DFT-r2SCAN predicts that Mn₃NaO₄ (space group C2/m, no. 12) has a volume per atom of 11 Å3/atom.

DFT-HSE06 gives lithium amide (LiNH₂) (space group Fddd, no. 70) a calculated minimum direct band gap of 4.74 eV, a ρ of 1.18 g/cm³ and an energy relative to the most stable decomposition products of -79 meV/atom. Experimentally, LiNH2 (phase not stated) has a density of 1.178 g/cm³ (tetragonal).

DFT-r2SCAN predicts that BSZr₂ (space group R3̄m, no. 166) has a ρ of 5.68 g/cm³, an energy relative to the most stable decomposition products of -27 meV/atom, a cohesive energy of the solid of 6.49 eV/atom and a DOS at EF of 0.31 per eV per atom.

DFT-PBE gives L12 Cu₃Pt a ρ of 12.37 g/cm³, an energy relative to the most stable decomposition products of -26 meV/atom, a cohesive energy of the solid of 4.16 eV/atom and a DOS at EF of 0.44 per eV per atom.

r2SCAN+U predicts that monoclinic vanadium sesquioxide has a transport spin polarization for the optimal current direction of 0.0 %, a max. AM spin splitting of 0.00 eV, a mean altermagnetic band splitting of 0.000 eV and an energy by which the lowest altermagnetic ordering is favored over its best non-AM competitor of -16.0 meV per magnetic atom.

DD-RSH-CAM predicts that simmonsite (AlF₆LiNa₂) has a calculated bandgap difference (lowest direct − fundamental, DD-RSH-CAM) of 0.00 eV.

DFT-r2SCAN gives NaMn2AsSe (space group I4mm) a volume per atom of 23 Å3/atom.

DFT-r2SCAN predicts that CuGeMnNi (space group F4̄3m, no. 216) has a max. atomic moment of 3.73 Bohr magnetons, a magnetisation μ0M of 0.96 T, a magnitude of the spin polarisation P at the Fermi energy of 4 % and a min(E_non-FM) − EFM of 53 meV per magnetic atom.